{"compound": "SrBi2O6", "space_group": "P-31m, #162", "method": "evGW@r²SCAN", "calculated widest band gap in the vicinity of the Fermi level [eV]": 3.641, "calculated energy gap between occupied and unoccupied states [eV]": 3.641, "lab value": "optical gap 1.93 eV (diffuse reflectance)"}
{"compound": "Ag2AlTe3", "space_group": "Cc, #9", "system": "Sb_{Te} (site 3 of 3), 1 out of 18", "method": "MGGAC", "remark": "doubtful: the cells may differ in a second way, such as a distortion that only some of them made, so their differences needn't come from the stated change", "D(E) averaged from about 0.4 eV below to about 0.4 eV above E_F [states/eV per atom]": 0.278}
{"compound": "Hf2ZrRu3Ge2Si", "space_group": "Amm2", "method": "MACE-MPA-0 (machine-learned potential)", "isotropic shear modulus μ (Hill approximation) [GPa]": 89.51, "polycrystalline Young's modulus (Hill) [GPa]": 235.6, "max. Γ phonon freq. (computed cell) [cm-1]": 386.6, "polycrystalline Poisson's ratio ν (Hill average)": 0.316, "longitudinal sound speed in the polycrystalline material [km/s]": 5.618, "polycrystalline transverse sound velocity [km/s]": 2.913}
{"compound": "AgSn2Sb3", "space_group": "Cc", "method": "r2SCAN", "D(E) averaged from about 0.4 eV below to about 0.4 eV above E_F [states/eV per atom]": 0.136}
{"compound": "Ti2WP2", "space_group": "P4/mbm", "method": "BLYP", "calculated band-gap energy [eV]": 0.0}
{"compound": "W3MoSi8", "space_group": "Cmmm", "system": "As substituting for Si (next to 1 Mo, 5 Si and 4 W), 1 in 16", "method": "r2SCAN", "D(E) averaged from about 0.4 eV below to about 0.4 eV above E_F [states/eV per atom]": 0.147}
{"compound": "Sc5As3", "space_group": "P63/mcm, #193", "system": "neutral V_{As}, calculated in a cell of 32 atoms", "method": "MS1", "D(E) averaged from about 0.4 eV below to about 0.4 eV above E_F [states/eV per atom]": 0.796}
{"compound": "Sr3PbTe4", "space_group": "P4/mmm, #123", "system": "neutral V_{Pb}, 32 atoms per supercell, pure elements as reference", "method": "PBEsol", "defect formation enthalpy ΔH_f [eV]": 2.7}
{"compound": "(100)-oriented MgGa2Al2 surface", "space_group": "I4/mmm, #139", "system": "film 8.2 angstroms in thickness", "method": "PBEsol+D3(BJ)", "remark": "doubtful", "D(E) averaged from about 0.2 eV below to about 0.2 eV above E_F [states/eV per atom]": 0.373}
{"compound": "Nb2TiMoC4", "space_group": "I-4m2, #119", "method": "r2SCAN", "E_f [eV per atom]": -0.6}
{"compound": "AlBr4", "space_group": "P-1", "system": "neutral Li interstitial, 30-atom cell, from the pure elements", "method": "r²SCAN+rVV10", "remark": "doubtful: it includes the strain energy of another functional's geometry", "defect formation enthalpy ΔH_f [eV]": -2.1}
{"compound": "Tl2CSe3", "space_group": "C2/c", "method": "r2SCAN", "mean nearest-neighbour (NN) separation for selenium [Å]": 1.863}
{"compound": "(110)-oriented NbMo2Pt surface", "space_group": "Ama2, #40", "system": "film 6.1 angstroms in thickness", "method": "r2SCAN", "⟨d_NN⟩ [Å]": 2.542, "slab thickness d between the centres of the outermost atoms [Å]": 4.654, "shortest interatomic distance [Å]": 2.446}
{"compound": "alpha-tungsten diphosphide", "system": "Sn_{P} (8-fold site), 1 out of 24", "method": "WC", "D(E) averaged from about 0.4 eV below to about 0.4 eV above E_F [states/eV per atom]": 0.338}
{"compound": "Hf2CSb", "space_group": "P63/mmc, #194", "method": "PET-OMat-S (machine-learned potential)", "remark": "without LO-TO splitting", "highest optical phonon frequency at Γ [cm-1]": 558}
{"compound": "Pt3Al", "space_group": "I4/mcm", "system": "W substituting for Al, 1 in 8", "method": "LDA", "D(E) averaged from about 0.4 eV below to about 0.4 eV above E_F [states/eV per atom]": 0.486}
{"compound": "Li2BaCaP2", "space_group": "P-3m1", "system": "(11-20) surface, 6.6 Å film", "method": "sX-LDA", "E_vac − E_VBM [eV]": 3.7}
{"compound": "Tl2CuAsO4", "space_group": "P21", "system": "Si substituting for As, 1 in 4", "method": "CAM-B3LYP", "calculated widest band gap in the vicinity of the Fermi level [eV]": 5.104, "calculated energy gap between occupied and unoccupied states [eV]": 5.104, "net spin magnetisation per cell [Bohr magnetons]": 1, "max. atomic spin moment m_s [Bohr magnetons]": 0.494}
{"compound": "Sc5AsSe4", "space_group": "Immm, #71", "system": "neutral Se_{Sc} (site 2 of 3), 30 atoms per supercell, pure elements as reference", "method": "PBEsol", "defect formation enthalpy ΔH_f [eV]": 2.5}
{"compound": "(010)-oriented SnGeTe3 surface", "space_group": "Ima2, #46", "system": "film 6.3 angstroms in thickness", "method": "MACE-MPA-0 (machine-learned potential)", "surface energy per unit area [J/m²]": 0.1}
{"compound": "GaAl3As4", "space_group": "P3m1, #156", "system": "neutral V_{Al} (site 5 of 6), calculated in a cell of 64 atoms", "method": "r2SCAN", "mean radial displacement of the defect's first coordination shell (positive outward) [Å]": -0.008, "largest displacement of a host atom [Å]": 0.036}
{"compound": "LaNi4B", "space_group": "P6/mmm, #191", "system": "Ga_{B}, 1 out of 6", "method": "r2SCAN", "lattice parameter a [Å]": 5.094, "length of lattice vector c [Å]": 7.058, "average bond length at the dopant site (6 nearest neighbors) [Å]": 2.285, "volume change per atom [%]": 2.650}
{"compound": "YMo2Si2C", "space_group": "P4/mmm, #123", "system": "Ge_{Si}, 1 out of 16", "method": "LDA", "remark": "doubtful: it includes the strain energy of another functional's geometry", "ΔE_sub [eV]": 0.3}
{"compound": "YbCdSn", "space_group": "P-62m, #189", "method": "mBEEF", "remark": "doubtful: it includes the strain energy of another functional's geometry", "E_f [eV per atom]": -0.6}